Simulation summary

crystal  symmetry  case  method  result
MoTe2  -  sheet, +1.5% uniaxial strain in its plane, at right angles to a shortest lattice vector  DFT (PBEsol)  E_vac − E_F 4.55 eV
LiGaSSe  -  sheet, on the lattice of InGaSSe  HSE06 hybrid DFT  computed direct band gap 0.898 eV
Ag₃AsSe₃  R3c, #161  -1% isotropic strain within the (0001) plane  PBE+D3(BJ)  computed direct band gap 1.134 eV
Pb₄SnSe₅  I4/mmm, #139  +0.8% isotropic strain within the (001) plane  HSEsol  computed direct band gap 0.322 eV
chalcopyrite NaPN2  I-42d  -0.8% biaxial strain in the (001) plane  GLLB-SC  electron effective mass 0.87 m_0
ScTaC₂  R3̄m, #166  -  r2SCAN meta-GGA  computed E_gap 0.00 eV
GeSi2N4  Pm  -  DFT (PBEsol)  computed direct band gap 3.490 eV
TaNbSe5  P2/m  -  r2SCAN meta-GGA  first-shell ⟨d⟩ at the Se site 2.563 Å